crystal  space group  system  method  remark  isotropic hyperfine constant a(²⁹Si) [MHz]  silicon-29 dipolar hyperfine coupling constant (A∥ − A_iso)/2 [MHz]
elemental silicon (Si)  -  Cd_Si, charge +1, spin 3/2, about Td symmetry, nucleus: Si with 4 Si at 2.35 to 2.36 Å, 9.73 Å from the atom with the most spin, mean of 12 alike  r²SCAN on HSE06 geometries  the isotropic part lacks core polarization  -0.88  -0.52
β-trisilicon tetranitride  -  Zn_Si, charge -1, spin 1/2, about Cs symmetry, nucleus: Si with 4 N at 1.73 to 1.74 Å, 3.33 Å from the atom with the most spin, mean of 2 alike  HSE06  the isotropic part lacks core polarization  2.97  -0.48
4H-SiC  P63mc  O on C's site next to a vacancy of Si, 4H polytype, charge 0, spin 1, on the hexagonal site of C and the quasi-cubic site of Si, about Cs symmetry, nucleus: Si with 4 C at 1.82 to 1.90 Å, 1.82 Å from the atom with the most spin, mean of 2 alike, the lower in isotropic coupling's size of 2 such  HSE06  the isotropic part lacks core polarization  12.4  -0.39
α-quartz SiO2  P3221  Ge on Si's site, charge -1, spin 1/2, about C1 symmetry, nucleus: Si with 4 O at 1.60 to 1.64 Å, 2.97 Å from the atom with the most spin  HSE06  a lower, rearranged state exists; the isotropic part lacks core polarization  10.8  -0.54